formula, case, functional, O 2p character of the orbital vacated on vertical ionization [%], H 1s character of the orbital vacated on vertical ionization [%], C 2p character of the orbital vacated on vertical ionization [%], Cl 3p character of the orbital vacated on vertical ionization [%], r.m.s. radius of the orbital that loses an electron on vertical ionisation [Å]
gaseous MoO2Cl2(thf), name: dichlorodioxo(tetrahydrofuran)molybdenum, ωB97M-V//ωB97X-D3(BJ), 61, 16, 10, 10, 1.8